## cubic titanium trialuminide
r²SCAN+rVV10 results
density of states within about 0.2 eV of the Fermi level: 0.556 states/eV per atom
mean Fermi velocity: 5.297 10⁵ m/s
Drude plasma energy (mean over directions): 6.060 eV
resistivity times mean free path, ρλ (mean over directions): 9.308 10⁻¹⁶ Ω m²

## Zr2Si3C4Ge in R3m, at 6 GPa
PBEsol results
density of states within about 0.2 eV of the Fermi level: 0.343 states/eV per atom

## Ca-Pd-Sn compound CaPdSn in P4/nmm, on the lattice of CaNiSn
r²SCAN+rVV10 results
density of states within about 0.2 eV of the Fermi level: 0.572 states/eV per atom

## tin silicide (Sn<sub>7</sub>Si) in R3m, -0.75% biaxial strain in the (11-20) plane
optB88-vdW results
density of states within about 0.2 eV of the Fermi level: 0.079 states/eV per atom